[DFT (PBEsol)] Ge3C (#156), neutral point defect V_C, 36-atom cell, Ge-rich: formation energy = -1.0 eV
[DFT (PBEsol)] WMoSi4 (Cmmm), neutral W vacancy, 48-atom cell, from the pure elements (remark: doubtful: it includes the strain energy of another functional's geometry): formation energy = 3.2 eV
[DFT (PBEsol)] tetragonal WO3 (#129), neutral point defect V_O (next to 2 W), 32-atom cell, O-rich: formation energy = 3.7 eV
[SevenNet-l3i5 (machine-learned potential)] 2H-GaCuO2, neutral point defect V_Cu, 32-atom cell, from the pure elements: formation energy = 0.7 eV
[DFT (PBEsol)] Ti3Se4 (P63/m), neutral Se vacancy (6-fold site), 28-atom cell, Se-rich: formation energy = 3.7 eV
[r²SCAN+rVV10] magnesium cadmium zinc oxide (Mg4CdZnO6) (#10), neutral point defect V_O (site 2 of 4), 24-atom cell, from the pure elements (remark: doubtful: it includes the strain energy of another functional's geometry): formation energy = 4.9 eV
[DFT (PBEsol)] Si2GeO6 (#5), neutral point defect H_i, 36-atom cell, from the pure elements: formation energy = 1.7 eV
[SevenNet-0 (machine-learned potential)] ReRu intermetallic (#166), neutral point defect V_Re, 32-atom cell, Re-rich: formation energy = 2.7 eV
[PET-OMat-S (machine-learned potential)] Heusler LiPd2Ga, neutral point defect V_Ga, 32-atom cell, from the pure elements: formation energy = 2.3 eV
[DFT (LDA)] titanium tantalum niobium carbide (TiTa3Nb2C3) (#8), neutral point defect V_Ta (site 3 of 3), 27-atom cell, from the pure elements (remark: doubtful: it includes the strain energy of another functional's geometry): formation energy = 5.5 eV
[WC] ordered AlP0.75As0.25 (#8), neutral point defect As_i, 48-atom cell, from the pure elements (remark: doubtful: it includes the strain energy of another functional's geometry): formation energy = 3.6 eV
[MACE-MPA-0 (machine-learned potential)] strontium magnesium rhenium oxide (Sr2MgReO6) (#225), neutral point defect V_Mg, 40-atom cell, from the pure elements: formation energy = 3.9 eV